Simulation summary

compound & space group & method & largest site-resolved magnetic moment [μ_B] & saturation magnetic polarisation J$_s$ [T] & energy of the lowest non-ferromagnetic order relative to the ferromagnetic state [meV per magnetic atom] \\
\hline
monoclinic In$_2$O$_5$Ru & C2/c & r2SCAN & 1.13 & 0.00 & -13 \\